DFT results

Within r²SCAN, K2IrCl5·H2O (Pnma) is found to have an elastic constant (C11) of 31.2 GPa, an elastic constant (C12) of 13.3 GPa, an elastic constant (C13) of 11.2 GPa, an elastic constant (C22) of 28.3 GPa, an elastic constant (C23) of 16.9 GPa and an elastic constant (C33) of 21.2 GPa.
AgC₆F₅ (Cmcm) was studied in r²SCAN+rVV10, where its elastic constant (C11) equals 28.6 GPa, its elastic constant (C12) equals 15.9 GPa, its elastic constant (C13) equals 11.8 GPa, its elastic constant (C22) equals 39.9 GPa, its elastic constant (C23) equals 9.0 GPa and its elastic constant (C33) equals 42.9 GPa.
Within r²SCAN+U, BaSnVF₆ (P1) is found to have an elastic constant (C44) of 18.0 GPa, an elastic constant (C55) of 21.2 GPa, an elastic constant (C66) of 25.4 GPa, an elastic constant (C14) of -1.1 GPa, an elastic constant (C15) of 1.0 GPa and an elastic constant (C16) of -22.0 GPa.
Within r²SCAN, YScAg₆ (C2/m) is found to have an elastic constant (C11) of 137 GPa, an elastic constant (C12) of 80.9 GPa, an elastic constant (C13) of 62.7 GPa, an elastic constant (C22) of 113 GPa, an elastic constant (C23) of 75.4 GPa and an elastic constant (C33) of 132 GPa.
Ta₄BTe₈ (Pbam) was studied in r²SCAN+rVV10, where its elastic constant (C11) equals 30.5 GPa, its elastic constant (C12) equals 14.8 GPa, its elastic constant (C13) equals 8.7 GPa, its elastic constant (C22) equals 78.1 GPa, its elastic constant (C23) equals 20.6 GPa and its elastic constant (C33) equals 106 GPa.
MnNiAs₄ (P2/m) was studied in r²SCAN, where its elastic constant (C11) equals 171 GPa, its elastic constant (C12) equals 80.8 GPa, its elastic constant (C13) equals 52.3 GPa, its elastic constant (C22) equals 85.9 GPa, its elastic constant (C23) equals 34.7 GPa and its elastic constant (C33) equals 216 GPa.
Within r²SCAN+rVV10, C₄H₁₀CuN₂O₄ (C2/m) is found to have an elastic constant (C46) of 1.7 GPa.
Within r²SCAN+rVV10, Y6GaTe3S2 (C2/m) is found to have an elastic constant (C44) of 61.3 GPa, an elastic constant (C55) of 61.6 GPa, an elastic constant (C66) of 46.1 GPa, an elastic constant (C15) of -22.6 GPa, an elastic constant (C25) of 22.5 GPa and an elastic constant (C35) of 0.0 GPa.